With r2SCAN + transition-state theory, we obtain for an O vacancy holding one H in amorphous Ga-Sn oxide (Ga:Sn = 1:1) (mean over sites) (remark: a learned potential made the glass; not checked against measurements) a log10 of the lowest-barrier hop's rate per second (charge +1, from H on metal to a hydroxyl, at 100 °C) of -0.9, a log10 of the lowest-barrier hop's rate per second (charge +1, from H on metal to a hydroxyl, at 250 °C) of 3.0 and a log10 of the lowest-barrier hop's rate per second (charge +1, from H on metal to a hydroxyl, at 400 °C) of 5.2. Calculations on a Ga atom (neighbours O at 1.90, 1.92, 2.00 and 2.00 Å; H at 1.61 Å; nearest metal Ga at 2.93 Å; 1.61 Å from the defect) at an O vacancy with one H 2.1 Å away (charge -1; as H on metal; the missing O was bonded to 3 Ga; the metals nearest to the vacant site are Ga at 1.5 Å, Ga at 1.6 Å, Ga at 2.1 Å, Ga at 3.2 Å and Zn at 3.3 Å) in amorphous gallium zinc oxide with an atomic Ga:Zn ratio of 5:1 with r²SCAN (remark: not checked against measurements; a learned potential made the glass; metals trap two of the electrons; without the cell's charged background, about 0.2 eV higher per unit of positive charge; with the core hole its sign may differ) yield an initial-state Ga 1s binding-energy shift (relative to its element's mean in the defect-free film) of -0.12 eV and an initial-state Ga 1s binding-energy shift (relative to the same atom without the defect) of 0.03 eV. Calculations on the gas-phase addition pathway from RuOF4 + HI to Ru(OH)F4I with transition-state theory with Eckart tunneling on ωB97M-V//ωB97X-D3(BJ) (remark: not checked against measurements; spin-contaminated; needs a change of spin, so may be far slower; may be far slower at low pressure; a path in another spin may be far faster) yield a log10 of the rate constant in cm³ molecule⁻¹ s⁻¹ (100 °C, singlet path, high-pressure limit) of -32.9, a log10 of the rate constant in cm³ molecule⁻¹ s⁻¹ (200 °C, singlet path, high-pressure limit) of -28.9, a log10 of the rate constant in cm³ molecule⁻¹ s⁻¹ (300 °C, singlet path, high-pressure limit) of -26.1 and a log10 of the rate constant in cm³ molecule⁻¹ s⁻¹ (400 °C, singlet path, high-pressure limit) of -24.1. With r2SCAN+rVV10, we obtain for the reaction 1/2 I2(g) → I(surface) on I-adsorbed Ge(100) (θ = 3.1 I/nm², clean starting surface: p(2×2), buckled dimers) (1.28 nm^2 surface supercell) (remark: this method missed its lab check on metals) a mean reaction energy (from zero up to this coverage) of -1.68 eV and a mean reaction energy (from 1.6 per nm² up to this coverage) of -1.68 eV. With HSE06//r2SCAN+rVV10, we obtain for restructured clean m-ZrO2(001) after adsorption of 11.2 HBr molecules per nm² (1.07 nm^2 surface supercell) (remark: a rebuilt layer, which a real surface needn't reach) a highest occupied level of the slab's upper half (relative to vacuum) of -8.12 eV and a lowest unoccupied level of the slab's upper half (relative to vacuum) of -4.14 eV. Calculations on the band of the bend of OH bonded to Ga and In (the lower in wavenumber of 2 such; one mode per cell) at the reacting site before the step O-H* + O-SiMe2(NMe2)* → (O)2SiMe2* + HNMe2 (earlier: SiMe2(NMe2)2 binds at O-H and loses NMe2 as HNMe2) on amorphous InGaZnO4 with 6.9 OH/nm² (supercell cross-section 1.2 nm²) with GGA-PBEsol (remark: such values missed their lab check in r2SCAN+rVV10; one small patch, and a learned potential made the glass) yield a harmonic wavenumber of 1035 cm-1. With rev-vdW-DF2, we obtain for SiHCl3* → SiHCl2* + Cl* on F-precovered, Si-terminated NbSi2(10-12) (16.3 F/nm²) (cell cross-section 1.53 nm^2) (remark: this method missed its lab check on clean surfaces' barriers; the layer has a lower arrangement that the search missed; the barrier may be too high, as the path starts above the reactants' lowest state; the surface itself rearranges; the layer rearranges into a higher form than its reference, and a lower one may exist; may include a further rebuilding of the surface; the clean surface's value is doubtful) an energy of the transition state less that on the clean surface, both relative to the gas of 4.25 eV. Calculations on AlN:O in the held-flat layered hexagonal structure, O on 6.25% of anion sites, compensating cation vacancies on 2.08% of cation sites (clamped to the wurtzite phase's (0001) plane at +2% biaxial strain, Al47N45O3 cell) with r²SCAN (remark: not checked against measurements) yield an energy relative to the wurtzite film of 267.9 meV per formula unit. Calculations on an ordered monolayer of the phosphonic acid C7H9O3P (R-PO(OH)2 → RPO3H* + ½ H2, R = benzyl) on bare (100)-oriented TiN surface with r2SCAN+rVV10 on rev-vdW-DF2 geometries (remark: this kind of calculation missed its lab check) yield a packing density with the lowest energy per molecule (out of 3.2, 3.74 and 4.48) of 3.74 molecules/nm². Calculations on a C atom (bonded to H, 2 C and Pt) of intact adsorbed Pt(MeCp)Me3 on clean Rh(111) (surface coverage 1.01 nm⁻²) with r2SCAN ΔSCF on r2SCAN+rVV10 geometries (remark: not checked against measurements; partly dissociated, with a bond stretched by over 18%) yield a core-level C 1s binding-energy shift (relative to C bonded to H, 2 C and Pt in gaseous Pt(MeCp)Me3, 1.43, 1.43 and 2.33 Å from its heavy neighbours, after adding the adsorbate-free surface's work function) of -1.43 eV, an initial-state part of the C 1s shift (relative to C bonded to H, 2 C and Pt in gaseous Pt(MeCp)Me3, 1.43, 1.43 and 2.33 Å from its heavy neighbours, after adding the adsorbate-free surface's work function) of 0.98 eV and a final-state (screening) part of the C 1s shift (relative to C bonded to H, 2 C and Pt in gaseous Pt(MeCp)Me3, 1.43, 1.43 and 2.33 Å from its heavy neighbours, after adding the adsorbate-free surface's work function) of -2.41 eV. With LDA on r2SCAN+rVV10 geometries, we obtain for a free-standing β-Ga2O3 (100) slab (C2/m phase) with 6 cation layers (Miller indices for a 12.2 × 3.0 × 5.8 Å cell, 2×1 supercell, unpassivated, 2 Zn_Ga + 1 V_O per 35 Å² cell, dopants in the central layers) (remark: not checked against measurements) a solution energy (taking up wurtzite ZnO and giving off β-Ga2O3) of 0.841 eV per Zn and a magnitude of the change on doping in the vacuum-level step of 0.11 eV. Calculations on W_Hf–Si_Hf in hafnium zirconium oxide (HfZrO4) (Pc, no. 7) (polar orthorhombic phase, Hf and Zr in alternate (001) planes, charge -1, spin 3/2, about C1 symmetry, nucleus: Zr with 7 O at 2.05 to 2.28 Å, 3.42 Å from the atom with the most spin) with PBEsol on HSE06 geometries (remark: hardly checked against measurements for such a metal; the isotropic part lacks core polarization) yield an axial ⁹¹Zr hyperfine coupling b (A∥ = a + 2b) of -0.32 MHz. With DD-PBE0 on HSE06 geometries, we obtain for a Co_B center in c-BN (charge -1, spin 3/2, about Td symmetry, nucleus: Co with 4 N at 1.82 Å, part of the defect and with the most spin) (remark: not checked against measurements) a quadrupole coupling eQVzz/h of ⁵⁹Co of 0.00 MHz. Calculations on a C atom (bonded to 3 H and Pt; one of 3 alike) of intact adsorbed Pt(MeCp)Me3 on amorphous Al2O3 with 7.2 F atoms/nm² (surface coverage 0.90 nm⁻²) with HSE06 ΔSCF on r2SCAN+rVV10 geometries (remark: its lab check passed, but had no case like this; one small patch, and a learned potential made the glass; the surface is metastable, as it has a lower form) yield a core-level C 1s binding energy (from the vacuum level of the adsorbate-free surface, calibrated to one measured line) of 290.05 eV. With harmonic transition-state theory on optB88-vdW//rev-vdW-DF2, we obtain for the reaction HCOOH* → CHOH* + O* on Ru(0001) precovered with 2.9 CH2CHCH2 per nm² (1.02 nm² cell) (remark: the same calculation in rev-vdW-DF2 missed its lab check on clean surfaces' barriers) a log10 of the forward rate constant in s⁻¹ (200 °C) of 4.8, a log10 of the forward rate constant in s⁻¹ (300 °C) of 6.1 and a log10 of the forward rate constant in s⁻¹ (400 °C) of 7.1. Calculations on Sn on Hf's site next to Ti on Hf's site in monoclinic HfO2 (P21/c) (charge +1, spin 1/2, about C1 symmetry, nucleus: O with 1 Ti at 1.89 Å and 2 Hf at 2.16 to 2.21 Å, 2.58 Å from the atom with the most spin) with HSE yield an isotropic ¹⁷O hyperfine coupling a of -16.6 MHz, an axial ¹⁷O hyperfine coupling b (A∥ = a + 2b) of -15.3 MHz, a quadrupole coupling eQVzz/h of ¹⁷O of -2.15 MHz, a field-gradient asymmetry η of 0.76, a net spin on the atom (in its Voronoi cell) of 0.091 electrons and a net s spin on the atom (in its PAW sphere) of 0.003 electrons.